HSE06 run on dangling bond on a Si atom back-bonded to two Si atoms and one O atom near the HfO₂/SiO₂/Si(001) interface (model 2), 0.5 Å into the Si from interface 1, the upper (001) face of Si against SiO2, total charge -1, reaction: Si-H + H in a bond of the channel → bare Si + H2 (remark: one path at one site in one model; the bonds that change differ from those named; an end point may not be fully relaxed; the reactants have a lower arrangement; this method missed its lab check) finished: energy of the initial state relative to the neutral dangling bond alone, H2 in the gas and an electron at the conduction edge of Si = -0.12 eV